ordered PbZr₀.₅Ti₀.₅O₃ [P4mm] by PBEsol => energy difference ΔE with respect to the P4/mmm phase -47.24 meV/atom
2H-InAs by LDA (remark: doubtful: it includes the strain energy of another functional's geometry) => energy difference ΔE with respect to the P4/mmm phase -321.9 meV/atom
ordered SrHf₀.₅Ti₀.₅O₃ [I4/m] by r2SCAN (remark: doubtful: it includes the strain energy of another functional's geometry) => energy difference ΔE with respect to the P4/mmm phase -21.30 meV/atom
Sr₂PbTiO₆ [P4mm] by LDA (remark: doubtful: it includes the strain energy of another functional's geometry) => energy difference ΔE with respect to the P4/mmm phase -2.41 meV/atom